{"formula": "α-Al2O3", "sg": "R-3c", "case": "interstitial H, charge +1, no free-carrier scattering, 1e20 defects/cm³, averaged over directions", "xc": "r2SCAN + T-matrix and Boltzmann transport", "remark": "this method missed its lab check on dopants that give free carriers; the defect's scattering is probably a little low", "decrease in the lattice contribution to the thermal conductivity at 300 K [%]": 8.0, "additional thermal resistivity at 300 K [m K/kW]": 2.2}